Simulation summary

optB88-vdW//rev-vdW-DF2 gives CH2CCH2(ads) → CH2C(ads) + CH2(ads) on δ-Ni2Si(100) with Ni termination, axes b < a < c (remark: the same calculation in rev-vdW-DF2 missed its lab check) an activation energy from the adsorbed reactant of 0.95 eV and a transition-state energy referenced to the vapour-phase reactant of -0.67 eV.
RPBE//rev-vdW-DF2 predicts that CH2C(ads) → CHC(ads) + H(ads) on Ir(111) at an O precoverage of 7.8 nm⁻² (1.03 nm² surface supercell) has an activation energy from the adsorbed reactant of 1.98 eV, an activation energy of the reverse reaction from the separately adsorbed products of 0.61 eV and a transition-state destabilisation relative to the clean surface, both energies referenced to the gas (positive = less stable) of 1.57 eV.
r2SCAN+rVV10//rev-vdW-DF2 predicts that scission of surface-bound Ru(C2H5)(CO) into surface-bound Ru(CO) and C2H5 on Ru(10-11) (remark: the same calculation in rev-vdW-DF2 missed its lab check) has an activation energy from the adsorbed reactant of 0.21 eV.
r2SCAN+rVV10//rev-vdW-DF2 gives the reaction MoH2Cp2* → MoH2(cyclo[CCHCHCHCH])(Cp)* + H* on Si-terminated hexagonal MoSi2(10-11) (remark: the same calculation in rev-vdW-DF2 missed its lab check) an activation energy from the adsorbed reactant of 0.79 eV and a transition-state energy referenced to the vapour-phase reactant of -0.54 eV.